| Formula | Space group | Functional | Permittivity at 633 nm (ε1) | Permittivity at 633 nm (ε2) |
|---|---|---|---|---|
| Mg<sub>8</sub>PdBi<sub>2</sub> | C2/m, No. 12 | DFT-r2SCAN | -0.51 | 20 |
| ScCu4Ga2 | R-3m | DFT-r2SCAN | -12 | 8.6 |